First-principles data

Formula  Symmetry  Method  Result
HfPd₅Al  P4/mmm, No. 123  r2SCAN  closest Pd–Al contact distance 2.50 Å; closest Hf–Pd contact distance 2.81 Å; shortest Pd–Pd bond length 2.81 Å
Ba₅Au₂Zn  I4/mcm, No. 140  r2SCAN  shortest Au–Au bond length 3.12 Å; closest Ba–Au contact distance 3.43 Å; closest Ba–Zn contact distance 3.75 Å
HfPt₆In  P4/mmm, No. 123  r2SCAN  closest Hf–Pt contact distance 2.80 Å; shortest Pt–Pt bond length 2.80 Å; closest Pt–In contact distance 2.84 Å
Hf₂TiPd₄As₄  Pm, No. 6  r2SCAN  closest Pd–As contact distance 2.46 Å; closest Hf–As contact distance 2.63 Å; closest Ti–As contact distance 2.68 Å
Ca₂H₂Te  I4/mmm, No. 139  r2SCAN  closest Ca–H contact distance 2.32 Å; closest Ca–Te contact distance 3.33 Å
Ba₂AgCuSe₂F₂  P4̄m2, No. 115  r2SCAN  closest Ba–F contact distance 2.64 Å; closest Ag–Se contact distance 2.66 Å; closest Cu–Se contact distance 2.66 Å
Y₆Si₂Bi  Immm, No. 71  r2SCAN  shortest Si–Si bond length 2.43 Å; closest Y–Si contact distance 2.89 Å; closest Y–Bi contact distance 3.22 Å
La₂Pd₃PtSn₂  P3m1, No. 156  r2SCAN  closest Pd–Sn contact distance 2.76 Å; closest Pt–Sn contact distance 2.76 Å; closest La–Pd contact distance 3.06 Å
Ta₃Al  Cmcm, No. 63  r2SCAN  closest Ta–Al contact distance 2.77 Å; shortest Ta–Ta bond length 2.82 Å
Cs₃CaCd₂Br₉  P3̄m1, No. 164  r2SCAN+rVV10  closest Cd–Br contact distance 2.74 Å; closest Ca–Br contact distance 2.83 Å; closest Cs–Br contact distance 3.90 Å
Yb2Pd6In13  C2/m  r2SCAN  closest Pd–In contact distance 2.67 Å; closest Yb–In contact distance 3.23 Å
CaCoRuSi₂  I4̄m2, No. 119  r2SCAN  closest Co–Si contact distance 2.31 Å; closest Ru–Si contact distance 2.31 Å; closest Ca–Si contact distance 3.14 Å